First-principles data

| Formula | Space group | Functional | Result |
|---|---|---|---|
| triclinic intermetallic Mg7Ir2Au2 | P-1, No. 2 | r2SCAN | mean Bader basin volume V_Bader of Mg 6.6 Å^3; mean Bader basin volume V_Bader of Ir 39.9 Å^3; mean Bader basin volume V_Bader of Au 37.3 Å^3 |
| CaCu5-type YbCu5 | - | r2SCAN | mean Bader basin volume V_Bader of Yb 15.8 Å^3; mean Bader basin volume V_Bader of Cu 14.2 Å^3 |
| La6Zn2Al | Immm | r2SCAN | mean Bader basin volume V_Bader of La 30.9 Å^3; mean Bader basin volume V_Bader of Zn 27.5 Å^3; mean Bader basin volume V_Bader of Al 38.4 Å^3 |
| rhombohedral intermetallic ScCoIr2Ga4 | R-3m, No. 166 | r2SCAN | mean Bader basin volume V_Bader of Sc 11.2 Å^3; mean Bader basin volume V_Bader of Co 11.5 Å^3; mean Bader basin volume V_Bader of Ir 22.1 Å^3; mean Bader basin volume V_Bader of Ga 13.1 Å^3 |
| NaSn2SbCl8 | P2/m | r2SCAN+rVV10 | mean Bader basin volume V_Bader of Na 9.5 Å^3; mean Bader basin volume V_Bader of Sn 22.3 Å^3; mean Bader basin volume V_Bader of Sb 18.6 Å^3; mean Bader basin volume V_Bader of Cl 33.5 Å^3 |
| monoclinic potassium copper manganese chloride K2Cu2MnCl6 | C2/m, No. 12 | r2SCAN+U+rVV10 | mean Bader basin volume V_Bader of K 21.8 Å^3; mean Bader basin volume V_Bader of Cu 15.2 Å^3; mean Bader basin volume V_Bader of Mn 11.3 Å^3; mean Bader basin volume V_Bader of Cl 30.1 Å^3 |
| SrCaYBiO6 | P-4n2 | r2SCAN | mean Bader basin volume V_Bader of Sr 17.4 Å^3; mean Bader basin volume V_Bader of Ca 13.4 Å^3; mean Bader basin volume V_Bader of Y 11.8 Å^3; mean Bader basin volume V_Bader of Bi 12.0 Å^3; mean Bader basin volume V_Bader of O 15.1 Å^3 |
| monoclinic CsBiGeO4 | P21/m, No. 11 | r2SCAN | mean Bader basin volume V_Bader of Cs 37.0 Å^3; mean Bader basin volume V_Bader of Bi 21.3 Å^3; mean Bader basin volume V_Bader of Ge 8.0 Å^3; mean Bader basin volume V_Bader of O 17.3 Å^3 |
| tetragonal barium iron ruthenium phosphide BaFeRuP2 | I-4m2, No. 119 | r2SCAN | mean Bader basin volume V_Bader of Ba 25.6 Å^3; mean Bader basin volume V_Bader of Fe 11.7 Å^3; mean Bader basin volume V_Bader of Ru 17.3 Å^3; mean Bader basin volume V_Bader of P 21.1 Å^3 |
| tetragonal intermetallic Ta4Rh5 | I4/mmm, No. 139 | r2SCAN | mean Bader basin volume V_Bader of Ta 14.4 Å^3; mean Bader basin volume V_Bader of Rh 16.3 Å^3 |
| triclinic magnesium vanadium oxide MgV2O4 | P-1, No. 2 | r2SCAN+U | mean Bader basin volume V_Bader of Mg 4.6 Å^3; mean Bader basin volume V_Bader of V 8.0 Å^3; mean Bader basin volume V_Bader of O 13.3 Å^3 |
| tetragonal Sr2Pt4GeSb3 | P-4m2, No. 115 | r2SCAN | mean Bader basin volume V_Bader of Sr 18.8 Å^3; mean Bader basin volume V_Bader of Pt 25.3 Å^3; mean Bader basin volume V_Bader of Ge 18.5 Å^3; mean Bader basin volume V_Bader of Sb 22.5 Å^3 |
| Cs2RbPuBr6 | P21/c | r2SCAN+U | mean Bader basin volume V_Bader of Cs 42.0 Å^3; mean Bader basin volume V_Bader of Rb 29.1 Å^3; mean Bader basin volume V_Bader of Pu 21.4 Å^3; mean Bader basin volume V_Bader of Br 46.2 Å^3 |
| monoclinic C4H20MnN4Te2 | C2/c, No. 15 | r2SCAN+rVV10 | mean Bader basin volume V_Bader of N 13.1 Å^3; mean Bader basin volume V_Bader of H 5.7 Å^3; mean Bader basin volume V_Bader of Mn 12.1 Å^3; mean Bader basin volume V_Bader of C 9.2 Å^3; mean Bader basin volume V_Bader of Te 43.6 Å^3 |
| rhombohedral Zr5As2Te4 | R-3m, No. 166 | r2SCAN+rVV10 | mean Bader basin volume V_Bader of Zr 15.3 Å^3; mean Bader basin volume V_Bader of As 26.1 Å^3; mean Bader basin volume V_Bader of Te 34.9 Å^3 |
| tetragonal intermetallic VNi2Cu | P4/mmm, No. 123 | r2SCAN | mean Bader basin volume V_Bader of V 9.8 Å^3; mean Bader basin volume V_Bader of Ni 12.1 Å^3; mean Bader basin volume V_Bader of Cu 11.1 Å^3 |